First-principles data

Q: What does rSCAN give for CaMgSeS (space group Amm2) (-2.4% uniaxial deformation along [010])?
A: The strain-induced change in total energy is 3.088 meV atom⁻¹ and the uniaxial tensile stress (negative in compression) is -1.699 GPa.

Q: What does r2SCAN+D3(BJ) give for MoSTe (space group Cm) (-1.5% uniaxial deformation along [010])?
A: The strain-induced change in total energy is 2.530 meV atom⁻¹ and the uniaxial tensile stress (negative in compression) is -2.501 GPa.

Task: estimate the PBEsol result for Li2PbGeS3Se (space group Cm) ((010) plane strained biaxially by -1%).
Answer: strain-induced change in total energy 1.018 meV atom⁻¹ and ⟨σ_∥⟩ (tension positive) -0.787 GPa

Task: estimate the r²SCAN result for chalcopyrite silver aluminum sulfide (+2% [001] uniaxial strain, lateral dimensions fixed).
Answer: strain-induced change in total energy 2.167 meV atom⁻¹ and uniaxial tensile stress (negative in compression) 1.625 GPa

Task: estimate the Tersoff (force field) result for wurtzite gallium arsenide ((11-20) plane strained biaxially by +3%).
Answer: strain-induced change in total energy 17.48 meV atom⁻¹ and ⟨σ_∥⟩ (tension positive) 4.029 GPa

Q: What does r2SCAN+rVV10 give for monoclinic gallium(III) selenide ((001) plane strained biaxially by -0.8%)?
A: The strain-induced change in total energy is 0.916 meV atom⁻¹ and the ⟨σ_∥⟩ (tension positive) is -0.761 GPa.

Q: What does EAM (force field) give for β1-Cu3Al (space group Fm-3m) (+1% biaxial strain in the (111) plane)?
A: The strain-induced change in total energy is 1.894 meV atom⁻¹ and the ⟨σ_∥⟩ (tension positive) is 2.264 GPa.

Task: estimate the MACE-MPA-0 (machine-learned potential) result for HfCo2Ga (space group Fm-3m) (-2% uniaxial strain along [111]).
Answer: strain-induced change in total energy 5.313 meV atom⁻¹ and uniaxial tensile stress (negative in compression) -6.486 GPa

Task: estimate the Hartree-Fock result for NaSbSe2 (space group R-3m) ((11-20) plane strained biaxially by +0.75%).
Answer: strain-induced change in total energy 0.752 meV atom⁻¹ and ⟨σ_∥⟩ (tension positive) 0.578 GPa

Task: estimate the PBEsol result for LaCoH6 (space group R-3m) ((0001) plane strained biaxially by -1%).
Answer: strain-induced change in total energy 1.027 meV atom⁻¹ and ⟨σ_∥⟩ (tension positive) -1.827 GPa

Task: estimate the PBEsol result for Ti3TaNb2W3Al3 (space group Imm2) ((001) plane strained biaxially by +2%).
Answer: strain-induced change in total energy 6.657 meV atom⁻¹ and ⟨σ_∥⟩ (tension positive) 3.540 GPa

Task: estimate the SevenNet-l3i5 (machine-learned potential) result for Nb2V3Fe (space group R-3m) (-1.5% biaxial strain in the (0001) plane).
Answer: strain-induced change in total energy 4.410 meV atom⁻¹ and ⟨σ_∥⟩ (tension positive) -3.224 GPa

Q: What does CHGNet 0.3.0 (machine-learned potential) give for MnCo2Al (space group Fm-3m) (+1.2% biaxial strain in the (111) plane)?
A: The strain-induced change in total energy is 2.778 meV atom⁻¹ and the ⟨σ_∥⟩ (tension positive) is 3.294 GPa.

Q: What does PBEsol give for Zn2Cd4SeTe5 (space group P3m1) (+1.5% biaxial strain in the (0001) plane)?
A: The strain-induced change in total energy is 3.401 meV atom⁻¹ and the ⟨σ_∥⟩ (tension positive) is 1.154 GPa.

Task: estimate the SevenNet-0 (machine-learned potential) result for CsZn2BO3Cl2 (space group R32) (-1.5% biaxial strain in (0001), no Poisson relaxation).
Answer: strain-induced change in total energy 3.648 meV atom⁻¹ and ⟨σ_∥⟩ (tension positive) -1.666 GPa

Task: estimate the r2SCAN+rVV10 result for Pb3Sn2SeTe4 (space group I4mm) (+1.2% uniaxial strain along [100]).
Answer: strain-induced change in total energy 0.763 meV atom⁻¹ and uniaxial tensile stress (negative in compression) 0.632 GPa